Calculated properties

We ran GGA-PBEsol on a single Sn adatom on Pt(111) (remark: the same calculation in r2SCAN+rVV10 missed its lab check on metal adatoms) and found that its energy of adsorption from the free atom (negative for stable adsorption) is -5.407 eV.